Sn-doped tetragonal Hf0.5Zr0.5O2 (P42/nmc) with 6.25% of the cation sites substituted, coherent with the (001) plane of the polar phase at -2% biaxial strain, in its own most stable orientation, one SQS supercell (Hf15Zr15Sn2O64)
functional: DFT-PBEsol
remark: not checked against measurements; the tetragonal cell is distorted, and is tetragonal only on average
calculated band gap (counting any defect levels): 4.0 eV

layered hexagonal (held flat) GaN with Y on 41.7% of the cation sites, stress-free, one quasi-random Ga28Y20N48 cell
functional: HSE06 on r²SCAN+rVV10 geometries
remark: this method missed its lab check
calculated band gap (counting any defect levels): 2.3 eV

HfO2:La,Ce (P21/c monoclinic), La on 12.5% and Ce on 6.25% of cation sites, compensating vacancies on 3.12% of O sites, zero pressure, one Hf26La4Ce2O62 SQS
functional: DFT-HSE06
remark: not checked against measurements
calculated band gap (counting any defect levels): 3.8 eV

rock salt-type ZnO:Ca (25% of cations), zero pressure, one Zn36Ca12O48 SQS
functional: r²SCAN+rVV10
remark: the same calculation in HSE06 missed its lab check
calculated band gap (counting any defect levels): 2.3 eV

tetragonal (P42/nmc) phase of HfO2 doped with Ba on 3.12% of cation sites, with 1.56% of the O sites vacant for charge compensation, coherent with the (001) plane of the polar phase at 0% biaxial strain, in its own most stable orientation, one SQS supercell (Hf31BaO63)
functional: HSE06 on r²SCAN+rVV10 geometries
remark: not checked against measurements; the tetragonal cell is distorted, and is tetragonal only on average
calculated band gap (counting any defect levels): 6.0 eV

wurtzite GaN with Sc on 16.7% of the cation sites, (0001) film at +1% biaxial strain, one quasi-random Ga40Sc8N48 cell
functional: HSE06 on r²SCAN+rVV10 geometries
remark: this method missed its lab check
calculated band gap (counting any defect levels): 3.4 eV

HfO2 (polar orthorhombic Pca2₁) doped with Sr on 6.25% of the cation sublattice and charge-balanced by vacancies on 3.12% of O sites, film orientation (001), +2% biaxial strain, Hf30Sr2O62 simulation cell, one quasi-random structure
functional: HSE06 on r²SCAN+rVV10 geometries
remark: not checked against measurements
calculated band gap (counting any defect levels): 5.1 eV

layered hexagonal phase of GaN with a lutetium cation fraction of 8.33%, constrained to stay flat, lattice-matched in plane to wurtzite (0001), biaxially strained by +3%, one SQS supercell (Ga44Lu4N48)
functional: HSE06 on r²SCAN+rVV10 geometries
remark: this method missed its lab check
calculated band gap (counting any defect levels): 2.7 eV

P21/c-phase ZrO2 doped with lanthanum (6.25% of cations), with oxygen vacancies on 1.56% of oxygen sites for charge compensation and on another 1.56% without compensation, zero pressure, one Zr30La2O62 SQS
functional: DFT-HSE06
remark: not checked against measurements
calculated band gap (counting any defect levels): 1.3 eV

germanium-doped Hf0.5Zr0.5O2 in the polar Pca2_1 phase, Ge on 6.25% of cation sites, film orientation (001), +1% biaxial strain, Hf15Zr15Ge2O64 simulation cell, one quasi-random structure
functional: r²SCAN+rVV10
remark: not checked against measurements
calculated band gap (counting any defect levels): 4.4 eV

nitrogen-doped t-HfO2 (P42/nmc), anion-site dopant fraction 3.12%, compensating oxygen-vacancy fraction 1.56% of O sites, constrained to polar-phase (111) (ε_biaxial = -2%), own most stable orientation, Hf32O61N2 per cell
functional: HSE06 on r²SCAN+rVV10 geometries
remark: not checked against measurements; the tetragonal cell is distorted, and is tetragonal only on average
calculated band gap (counting any defect levels): 5.3 eV

the 180° domain wall on (11-20) in wurtzite LiI, the armchair inversion boundary
functional: r²SCAN+rVV10
remark: not checked against measurements; small changes of the gap are unreliable
calculated band gap (of a single domain, on the supercell's k-mesh): 5.0 eV
calculated band gap (with the walls, on the supercell's k-mesh): 5.0 eV
valence-band offset relative to a single domain: 0.04 eV
change in conduction band minimum from the single-domain value: 0.00 eV

Hf0.5Zr0.5O2 (polar orthorhombic Pca2₁) doped with Nd on 12.5% of the cation sublattice and charge-balanced by vacancies on 3.12% of O sites, σ = 0, Hf14Zr14Nd4O62 SQS (one configuration), homogeneous P reversal through Pbcm, O anions traversing the metal planes
functional: HSE06 on r²SCAN+rVV10 geometries
remark: 4f levels left out
calculated band gap (at the transition state): 4.7 eV

t-phase HfO2 (space group P42/nmc), epitaxial constraint: polar phase (111), biaxial strain 0%, orientation chosen by lowest energy for this phase
functional: HSE06 on r²SCAN+rVV10 geometries
remark: not checked against measurements
calculated band gap: 6.3 eV

wurtzite GaN with 33.3% Y on the cation sublattice, zero stress, single Ga32Y16N48 SQS, lowest-energy unconstrained switching path found, 48 f.u. reversed
functional: HSE06 on r²SCAN+rVV10 geometries
calculated band gap (at the transition state): 2.7 eV

ZrO2 (polar orthorhombic Pca2₁) doped with Gd on 6.25% of the cation sublattice and charge-balanced by vacancies on 1.56% of O sites, film orientation (001), 0% biaxial strain, Zr30Gd2O63 simulation cell, one quasi-random structure
functional: DFT-PBEsol
remark: not checked against measurements; 4f levels left out
calculated band gap (counting any defect levels): 3.5 eV

Ge-doped rutile TiO2 (7 Ge replacing Ti in 8 formula units), one quasi-random cell, stress-free, space group Immm
functional: DD-PBE0 on r²SCAN+rVV10 geometries
remark: not checked against measurements
calculated band gap: 4.2 eV

3R-stacked bilayer WSe2 (AbA BcB), 4 GPa pressure applied perpendicular to the layers, first letter is the lowest site, anion sites in capitals
functional: HSE06 on r²SCAN+rVV10 geometries
remark: not checked against measurements
calculated band gap: 1.6 eV

m-phase HfO2 (P21/c) containing aluminum at 12.5% and niobium at 12.5% of all cations, zero pressure, one Hf24Al4Nb4O64 SQS
functional: HSE06 on r²SCAN+rVV10 geometries
remark: not checked against measurements
calculated band gap (counting any defect levels): 4.4 eV

AbA BaB AbA configuration of a MoS2/WS2/MoS2 heterostack (bottom → top), atomic planes listed from the bottom, A/B/C for anions, layers strained to share one in-plane unit cell
functional: DFT (LDA)
remark: not checked against measurements
calculated band gap: 1.0 eV

a bilayer of GaSe-type In2SSe (Se-In-In-S from the bottom) on InSe in AbbA CbbC stacking, sites lettered from the bottom, anions in capitals, strained to a common lattice
functional: HSE06 on r²SCAN+rVV10 geometries
remark: not checked against measurements
calculated band gap: 1.9 eV

tetragonal (P42/nmc) ZrO2 with Be on 3.12% of the cation sites and compensating vacancies on 1.56% of the O sites, clamped to the polar phase's (001) plane at 0% biaxial strain, in its own lowest orientation, one quasi-random Zr31BeO63 cell
functional: r²SCAN+rVV10
remark: not checked against measurements; the tetragonal cell is distorted, and is tetragonal only on average
calculated band gap (counting any defect levels): 4.5 eV

m-phase ZrO2 (P21/c) containing lanthanum at 3.12% and niobium at 3.12% of all cations, zero pressure, one Zr30LaNbO64 SQS
functional: HSE06 on r²SCAN+rVV10 geometries
remark: not checked against measurements
calculated band gap (counting any defect levels): 4.6 eV

single MoS2 sheet on a polar monolayer Ga2S3 substrate of the α-In2Se3 structure type, 2×2 MoS2 on the octahedral side of a √3×√3 polar layer strained to match, 30° twist, P away from MoS2
functional: rev-vdW-DF2
remark: not checked against measurements
calculated band gap: 0.8 eV